{"compound": "clean TiN (100) facet", "system": "tricarbonyl(1,3-cyclohexadiene)ruthenium adsorbed on a full inhibitor layer of acetylacetone (enol) (bound by Hacac → C5H7O2* + ½ H2; 3.4 per nm²), less one molecule per cell,, 1.78 nm² cell", "method": "transition-state theory on optB88-vdW//r2SCAN+rVV10", "remark": "not checked against measurements; its electronic state is in doubt; with estimated vibrations", "log10(k_des/s⁻¹) for molecular desorption at 150 °C": 12.6}
{"compound": "amorphous SiO2 with 4.1 OH per nm²", "system": "etch step (*O)3Si(OH) + HF(g) → (*O)2SiF(OH) + *OH (HF breaking the Si-O back bond, with a neighbouring group of the surface as the proton's relay), at a site where one Si atom starts bonded to O at 1.59, O at 1.61, O at 1.64, O at 1.65 Å, 1.45 nm² cell", "method": "HSE06-D3(BJ)//r2SCAN+rVV10", "remark": "r2SCAN+rVV10 missed its lab check on barriers; one patch of a glass that a learned potential made; one site of one small amorphous model; the surface is metastable, as it has a lower form", "barrier height measured from the adsorbed state [eV]": 1.16, "E_TS relative to the separated reactants [eV]": 0.42, "reverse activation energy [eV]": 1.66}
{"compound": "the aqueous conversion of [Mn(HO2)2(H2O2)(OH)(H2O)2] (octahedral, quintet, ligand bound by 2 O and 1 OH, protonated at O ×3 and coordinated O) to [Mn(HO2)3(H2O)3] (octahedral, quintet, ligand bound by 3 O, protonated at O ×3)", "system": "balanced by liquid water; ligand, in any protonation state: peroxide", "method": "ωB97M-V/SMD//B3LYP-D4 with no outer waters", "remark": "not checked against measurements", "ΔG° at 25 °C [kJ/mol]": -4.3}
{"compound": "Mg–Sc pair (neutral atoms, isolated)", "system": "lowest electronic state found, spin-unrestricted", "method": "scalar-relativistic ωB97M-V", "remark": "unlike r2SCAN's", "net number of unpaired spins at a separation of 0.9 Å": 1, "net number of unpaired spins at a separation of 1.8 Å": 3, "net number of unpaired spins at a separation of 2 Å": 3, "net number of unpaired spins at a separation of 2.8 Å": 1}
{"compound": "bare W(110)", "system": "isopropoxodimethylaluminium adsorbed on a full inhibitor layer of bis(dimethylamino)dimethylsilane (bound by SiMe2(NMe2)2 → SiC4H12N* + C2H6N*; 1.3 per nm²), 1.48 nm² cell", "method": "transition-state theory on optB88-vdW//r2SCAN+rVV10", "remark": "not checked against measurements; with estimated vibrations", "activation energy for molecular desorption from the Arrhenius equation at 250 °C [eV]": 0.58, "log10(k_des/s⁻¹) for molecular desorption at 150 °C": 10.7, "log10(k_des/s⁻¹) for molecular desorption at 250 °C": 12.0, "log10(k_des/s⁻¹) for molecular desorption at 350 °C": 12.9}
{"compound": "a 4-atom Zn cluster on Ru(0001)", "system": "lowest form found, unreacted with the surface", "method": "DFT-PBEsol", "remark": "the same calculation in r2SCAN+rVV10 missed its lab check; a larger cell may hold a lower, longer shape", "binding energy per atom relative to isolated adatoms (positive = bound) [eV]": 0.06, "energy to remove one atom from the cluster as an isolated adatom [eV]": 0.07, "per-atom energy with the bulk metal as zero [eV]": -0.45, "cluster binding energy per atom with respect to atoms in vacuum (> 0 if bound) [eV]": 2.04, "energy to split into supported clusters of 2 and 2 atoms [eV]": 0.22}
{"compound": "H_O (one H on an O site) in amorphous In-Sn-Zn oxide with In:Sn:Zn = 3:1:2", "method": "DFT (r2SCAN)", "remark": "a learned potential made the glass; not checked against measurements; the RPA puts such levels lower in energy; some of its traps are shallow in r2SCAN, and may ionise in a larger cell", "σ of ε(+1/-1) over sites [eV]": 0.37, "σ of ε(+1/-1) over sites, after any downhill hop at each charge [eV]": 0.33}
{"compound": "Sr-doped m-HfO₂ (P21/c), 3.12 cat% Sr, with 1.56% compensating O vacancies", "system": "clamped to the polar phase's (001) plane at 0% biaxial strain, in its own lowest orientation, one quasi-random Hf31SrO63 cell", "method": "DFT (r2SCAN)", "remark": "not checked against measurements", "energy referenced to the polar Pca21 film [meV per formula unit]": -39.9}